DFT results

Li2NaZnF6 (space group Fm-3m, No. 225) by HSE (remark: without LO-TO splitting) => maximum zone-center phonon frequency (no LO-TO splitting) 518 cm⁻¹
ordered Mg0.25Cd0.25Zn0.5Te (space group I-4, No. 82) by TASK => effective mass of electrons 0.18 m_e
Sb4AlNAs4 (space group I-4, No. 82), constrained to the Sb4GaNAs4 lattice by r²SCAN => lowest zone-centre optic mode frequency (negative when imaginary) 59.08 cm⁻¹
BaBiPO6 (space group P312) by r²SCAN => computed VBM–CBM gap 1.96 eV
Li2SnSSe2 (space group Imm2, No. 44) by GGA-PBEsol (remark: without LO-TO splitting) => maximum zone-center phonon frequency (no LO-TO splitting) 357 cm⁻¹
BaLaCu4 (space group P6/mmm, No. 191), constrained to the BaLaZn4 lattice by HSE (remark: without LO-TO splitting) => maximum zone-center phonon frequency (no LO-TO splitting) 113 cm⁻¹
Cd3Hg2Se5 (space group R3m) by PET-OMat-S (machine-learned potential) => lowest zone-centre optic mode frequency (negative when imaginary) 18.42 cm⁻¹
Mg5Ag (space group R32, No. 155), constrained to the Mg5In lattice by LDA (VWN) => D(E) averaged from about 0.2 eV below to about 0.2 eV above EF 0.344 states/eV per atom
ordered AlP0.8As0.2 (space group I-4, No. 82), P = 2 GPa by RS-DDH => computed VBM–CBM gap 2.17 eV
ordered K2Te0.5Se0.5 (space group P4/mmm, No. 123) by GGA-PBEsol => cell volume per atom 40.5 A^3/atom
V2WTi2 (space group R-3m, No. 166) by GGA-PBEsol => ρ(300 K) 48.9 uOhm cm
In2AlNAs2 (space group P3m1) by r²SCAN (remark: without LO-TO splitting) => maximum zone-center phonon frequency (no LO-TO splitting) 688 cm⁻¹